B19 WIr (Pmma) | RPBE (remark: not checked against measurements) | ρ₀λ product along a (constant mean free path approximation): 7.02 ×10⁻¹⁶ Ω m² | ρ₀λ product along b (constant mean free path approximation): 7.05 ×10⁻¹⁶ Ω m² | resistivity–mean free path product for transport along c, constant-λ approximation: 9.54 ×10⁻¹⁶ Ω m² | orientation-averaged ρ₀λ figure of merit in the constant-mean-free-path approximation: 7.71 ×10⁻¹⁶ Ω m²
TaRuB (Pmma, no. 51), r2SCAN-relaxed structure, b < c < a | r²SCAN | ρ₀λ product along a (constant mean free path approximation): 19.9 ×10⁻¹⁶ Ω m² | ρ₀λ product along b (constant mean free path approximation): 6.41 ×10⁻¹⁶ Ω m² | resistivity–mean free path product for transport along c, constant-λ approximation: 68.6 ×10⁻¹⁶ Ω m² | resistivity-mean free path product ρλ in the constant-λ approximation (from the orientationally averaged conductivity): 13.6 ×10⁻¹⁶ Ω m²